crystal; system; functional; remark; result
unmodified anatase TiO₂(101); ligand transfer O* + CCl4 → O-CCl3* + Cl*, which hands Cl to a top Ti atom (originally bonded to 5 O), 1.55 nm² surface cell; HSE06-D3(BJ)//r²SCAN+rVV10; "not checked against measurements; the saddle may be that of another motion"; "barrier height measured from the adsorbed state 1.44 eV; relative energy of the transition state, with the separated reactants as zero 0.77 eV; backward reaction barrier 2.47 eV; overall barrier (largest rise from any state to a later one) 1.44 eV"
pristine InP(110); "reaction AsH3(g) → AsH2* + H* (dissociative adsorption; AsH2 goes to the In atom and H to the P atom) at two top atoms that face each other across a trough (bare In and bare P), 1.47 nm² supercell"; r²SCAN+rVV10; this method missed its lab check on barriers; "intrinsic activation energy (adsorbed state to transition state) 0.29 eV; energy of the activated complex with the isolated reactants taken as zero -0.36 eV; ΔE‡_rev 0.40 eV"
H:Si(100)-2×1 with both atoms of every dimer singly terminated; reaction Si-H* + P(NMe2)3 → Si-P(NMe2)2* + HNMe2 (ligand exchange on a hydrogen-ended surface), 1.18 nm² supercell; HSE06-D3(BJ)//r²SCAN+rVV10 with a ωB97M-V cluster correction; not checked against measurements; "intrinsic activation energy (adsorbed state to transition state) 1.45 eV; energy of the activated complex with the isolated reactants taken as zero 0.88 eV; overall barrier for reaction and desorption, taken as the largest uphill energy difference from any earlier to any later state 1.45 eV"
hydroxylated m-HfO₂(-111) slab carrying 2.3 terminal OH and 2.3 bridging OH groups per square nanometre; "reaction O-H* + O-AlMe2* → (O)2AlMe* + CH4 (later ligand exchange; following O-H* + AlMe3 → O-AlMe2* + CH4; the grafted Al is bonded to one O and one OH of the surface), 1.31 nm² supercell"; RPBE//r²SCAN+rVV10; r2SCAN+rVV10 missed its lab check on barriers; "activation energy Ea 1.20 eV; ΔE‡_rev (adsorbed products → TS) 1.23 eV"